r2SCAN with HSE06 band edges gives the interface between ScSi and AlAs(110) (remark: this method failed a lab check: a barrier's change between two contacts on one III–V crystal; this method failed a lab check: a barrier's change between two nitrides or other such compounds on Si or Ge) an n-type barrier height of 0.77 eV and a p-type barrier height of 1.23 eV.
r2SCAN with hybrid band edges gives amorphous Si0.9B0.1O1.95 on monolayer WSe2 (remark: a learned potential made the glass; this method failed its lab check) a conduction band offset of Si0.9B0.1O1.95 with respect to WSe2 of 2.631 eV and a valence band offset of WSe2 with respect to Si0.9B0.1O1.95 of 5.627 eV.
r2SCAN with HSE06 band edges gives the interface between PtSi and Si(111), with segregated C (remark: this method failed its lab check) an n-type barrier height of 0.76 eV and a p-type barrier height of 0.36 eV.
r2SCAN with HSE06 band edges predicts that the interface between ZrNi2Ga and In2AsP(110) (remark: this method failed its lab check) has an n-type barrier height of -0.16 eV and a p-type barrier height of 0.91 eV.
r2SCAN+rVV10 with HSE06 band edges predicts that the cubic La(111)/hexagonal ZnO(0001)A interface (remark: this method failed a lab check: a barrier's change between two metals on one substrate) has an n-type barrier height of 0.28 eV and a p-type barrier height of 2.24 eV.
r2SCAN with hybrid band edges predicts that amorphous La0.9Al0.1O1.5 on GaN (remark: a learned potential made the glass; this method failed a lab check: barrier for electrons) has a conduction band offset of La0.9Al0.1O1.5 with respect to GaN of 1.804 eV.
r2SCAN+rVV10 with HSE06 band edges predicts that Bi(0001) bonded to BN(0001) (layered boron nitride structure) has an n-type barrier height of 2.99 eV.
r2SCAN+rVV10 with HSE06 band edges predicts that Au(001) bonded to GeO2(100) (rutile structure) has an n-type barrier height of -0.08 eV.
r2SCAN+rVV10 with HSE06 band edges gives P63/mmc Ti(0001) on Fm-3m ZrO2(110) (remark: this method failed a lab check: a barrier's change between two metals on one substrate) an n-type barrier height of 0.46 eV and a p-type barrier height of 4.54 eV.
r2SCAN+rVV10 with HSE06 band edges gives Ir(111) bonded to Ta2O5(111) (B-type pentoxide structure) an n-type barrier height of 1.55 eV.
r2SCAN with HSE06 band edges gives the interface between YSi and diamond(110) (remark: this method failed its lab check) an n-type barrier height of 4.11 eV and a p-type barrier height of 1.19 eV.
r2SCAN+rVV10 with HSE06 band edges predicts that the hexagonal BaAg5(11-21)/cubic La2Hf2O7(110) interface (remark: this method failed a lab check: a barrier's change between two metals on one substrate) has an n-type barrier height of 1.86 eV and a p-type barrier height of 4.04 eV.